Simulation summary

YScInN3 in Imm2, -1.5% uniaxial strain along [001] | MS2 | energy relative to the unstrained cell: 2.879 meV/atom | uniaxial stress, positive in tension: -4.463 GPa
TaNb5Mo6 in Immm, no. 71, -3% equibiaxial strain in (100) | SevenNet-0 (machine-learned potential) | energy relative to the unstrained cell: 18.46 meV/atom | mean in-plane stress, positive in tension: -6.108 GPa
strontium pyrotantalate in Cmc21, no. 36, uniaxial strain ∥ [010]: -1.5% | r²SCAN | energy relative to the unstrained cell: 1.405 meV/atom | uniaxial stress, positive in tension: -1.798 GPa
RhNiPt2Al4 in Imm2, no. 44, uniaxial strain ∥ [010]: -1.6% | r²SCAN (remark: doubtful: the k-mesh, or the interpolation on it, may be too coarse) | energy relative to the unstrained cell: 0.107 meV/atom | uniaxial stress, positive in tension: -0.092 GPa
Lu3ScHfN4 in Cm, no. 8, +4.5% shear, axes [010] and [100] | PET-OMat-S (machine-learned potential) | energy relative to the unstrained cell: 9.633 meV/atom | shear stress: 4.694 GPa
Ba3Y4O9 in R3, +1.2% biaxial strain in the (0001) plane | PBEsol | energy relative to the unstrained cell: 3.294 meV/atom | mean in-plane stress, positive in tension: 2.813 GPa
gamma-trititanium pentoxide in C2/c, no. 15, +1.5% shear, axes [010] and [100] | MACE-MPA-0 (machine-learned potential) | energy relative to the unstrained cell: 0.420 meV/atom | shear stress: 0.822 GPa
AgCuAu2Sn2 in Immm, no. 71, uniaxial strain ∥ [100]: -2% | PET-OMat-S (machine-learned potential) | energy relative to the unstrained cell: 1.114 meV/atom | uniaxial stress, positive in tension: -0.848 GPa
KBaP in F-43m, no. 216, -1.2% equibiaxial strain in (110) | PET-MAD-S 1.6 (machine-learned potential) | energy relative to the unstrained cell: 1.488 meV/atom | mean in-plane stress, positive in tension: -0.538 GPa
PtPd2NiGe4 in Pm, +3% uniaxial strain along [001] | PET-OMat-S (machine-learned potential) | energy relative to the unstrained cell: 4.069 meV/atom | uniaxial stress, positive in tension: 2.615 GPa
uranium diarsenide in Pnma, no. 62, +2.4% equibiaxial strain in (100) | SevenNet-0 (machine-learned potential) | energy relative to the unstrained cell: 8.268 meV/atom | mean in-plane stress, positive in tension: 2.492 GPa
Lu3Cu3SeS5 in P31m, no. 157, +4.5% shear, axes [1-100] and [11-20] | SevenNet-0 (machine-learned potential) | energy relative to the unstrained cell: 4.379 meV/atom | shear stress: 1.552 GPa
La2Y3LuO9 in P3m1, no. 156, +1.6% equibiaxial strain in (10-10) | r²SCAN | energy relative to the unstrained cell: 2.119 meV/atom | mean in-plane stress, positive in tension: 1.594 GPa
BeAs2 in C2/c, no. 15, (001) biaxial strain, ε∥ = +1.6%, ε⊥ = 0 | MACE-MPA-0 (machine-learned potential) | energy relative to the unstrained cell: 5.126 meV/atom | mean in-plane stress, positive in tension: 2.542 GPa
W3Au in Pm-3n, no. 223, +1.6% strain along [111], no Poisson relaxation | HSE06 | energy relative to the unstrained cell: 3.017 meV/atom | uniaxial stress, positive in tension: 3.952 GPa
chalcopyrite-type zinc germanium phosphide, uniaxial strain ∥ [110]: +3% | r²SCAN | energy relative to the unstrained cell: 7.307 meV/atom | uniaxial stress, positive in tension: 3.882 GPa